First-principles data

Task: estimate the PBEsol ΔSCF on r2SCAN+rVV10 geometries result for an O atom (bonded to H and C, and to Hf of the surface; donating an H bond to O) of intact adsorbed EtCOOH on clean (-111)-oriented monoclinic HfO2 surface (surface coverage 0.76 nm⁻²) (remark: its lab check passed, but had no case like this; at best metastable, as a reacted form is lower; a bond of the surface opens).
Answer: binding energy Eb of the oxygen 1s level with respect to the vacuum level of the surface without adsorbates (calibrated to one measured line) 537.76 eV and O 1s core-level shift with respect to the substrate line 2.11 eV

Q: What does r2SCAN ΔSCF on r2SCAN+rVV10 geometries give for an O atom (in H2IO3Si; bonded to O and Si) of the adsorbed product of the step O-SiH2I* + O3 → O-SiHI(OOOH)* (earlier: SiH2I2 binds at O-H and loses I as HI) on (101) face of alpha-cristobalite SiO2 carrying 4.9 hydroxyls per square nanometre as single silanols (surface coverage 0.61 nm⁻²) (remark: its lab check passed, but had no case like this; the product may have lower forms)?
A: The binding energy Eb of the oxygen 1s level with respect to the vacuum level of the surface without adsorbates (calibrated to one measured line) is 538.95 eV, the O 1s core-level shift with respect to the substrate line is 0.98 eV, the ΔBE_initial(O 1s) vs. substrate peak is 1.51 eV and the final-state term of ΔEB(O 1s) relative to the substrate peak is -0.53 eV.